First-principles data

wurtzite ZnO with Sn on 2.08% of the cation sites and compensating vacancies on 2.08% of the cation sites, stress-free, one quasi-random Zn46SnO48 cell
functional: r2SCAN+rVV10
remark: not checked against measurements
open-circuit LA velocity along c, vL^D: 6.13 km/s